P moving from Si³⁺ to Si⁴⁺ across the 146° Si-O-Si linkage (no. 18) in model D of a thick SiO2-on-Si(001) interface with -3.0% applied strain | PET-MAD (a learned potential) | formation energy E_f relative to the atom in bulk crystalline Si 4.54 eV | net energy change on hopping -0.0814 eV
a (21-30) grain boundary in Ru, second form | LDA (SIESTA, unrelaxed, basis: double-ζ polarised) | area-specific resistance 0.9796 fΩ m²